Calculations on a neutral Ta vacancy in TaWMo2N4 in P-3m1 (32-atom cell, from the pure elements) with r2SCAN yield a ΔE_f of 0.67 eV.
With PBEsol, we obtain for a neutral lanthanum-on-yttrium antisite in Na2LaYSe4 in P2/m (32-atom cell, from the pure elements) a ΔE_f of -0.02 eV.
Calculations on a neutral Tl-on-Fr antisite in Fr2NaTlCl6 in Fm-3m (40-atom cell, from the pure elements) with vdW-DF-cx (remark: doubtful: it includes the strain energy of another functional's geometry) yield a ΔE_f of 2.56 eV.
Calculations on neutral interstitial copper in GeO2 in Ima2 (36-atom cell, Ge-rich) with PBEsol yield a ΔE_f of 2.24 eV.
With HSE06+D3(BJ), we obtain for a neutral missing tantalum atom in TaSe2H in R3m (28-atom cell, from the pure elements) (remark: doubtful: it includes the strain energy of another functional's geometry) a ΔE_f of 9.02 eV.
Calculations on a neutral germanium interstitial in GeSi4C2 in Cm (42-atom cell, from the pure elements) with SevenNet-l3i5 (machine-learned potential) yield a ΔE_f of 0.98 eV.
Calculations on a neutral hafnium-on-iron antisite in HfFe4Pd in F-43m (24-atom cell, from the pure elements) with r2SCAN+rVV10 (remark: doubtful: it includes the strain energy of another functional's geometry) yield a ΔE_f of 1.00 eV.
With BLYP+D3, we obtain for a neutral cadmium-on-zinc antisite in Cd3ZnSe2Te2 in Pmm2 (32-atom cell, from the pure elements) (remark: doubtful: it includes the strain energy of another functional's geometry) a ΔE_f of -0.04 eV.
With PBEsol, we obtain for a neutral selenium-on-sulfur antisite (site 1 of 2) in Cd4SSe3 in Pm (32-atom cell, from the pure elements) a ΔE_f of 0.14 eV.
With PET-MAD-S 1.6 (machine-learned potential), we obtain for a neutral missing zirconium atom in Hf3ZrN2 in C2/m (36-atom cell, from the pure elements) a ΔE_f of 3.22 eV.
Calculations on a neutral tellurium-on-selenium antisite (site 3 of 5) in Cd7ZnSe5Te3 in P3m1 (48-atom cell, from the pure elements) with r2SCAN yield a ΔE_f of 0.43 eV.
Calculations on a neutral missing tellurium atom (site 4 of 7) in Zn8SeTe7 in P3m1 (48-atom cell, from the pure elements) with r2SCAN yield a ΔE_f of 3.58 eV.